With harmonic transition-state theory on rev-vdW-DF2, we obtain for the reaction NbI5* + SiCl3* → NbI4* + SiCl3I* on Si-terminated NbSi2(10-12) (remark: this method missed its lab check on barriers; the surface itself rearranges; further bonds break past the saddle) a lg(k_rev/s⁻¹) at 300 °C, site-normalised, unit coverages of 8.3.
Calculations on a wurtzite-type Zn0.67Mg0.33O(0001) capacitor with N-terminated TaN(111) electrodes at zero bias (8 cation planes in the film, cation-ordered with zigzag chains of the minority species, lattice mismatch taken up by straining the rock-salt TaN, sharp-interface monodomain model) with LDA on r²SCAN+rVV10 geometries (remark: the same calculation in HSE06 missed its lab check; an electrode reconstructed; sensitive to the k-mesh; carriers spilled into the film in r2SCAN+rVV10, so barriers and fields reflect a pinned band edge, not the interface) yield an electron Schottky barrier height with polarization pointing away from the interface of -0.63 eV, an E_C − E_F at the interface that the polarisation points towards of -0.17 eV, a depth of the valence-band maximum below the electrode Fermi level (P away from the interface) of 2.30 eV and a hole Schottky barrier height with polarization pointing toward the interface of 1.83 eV.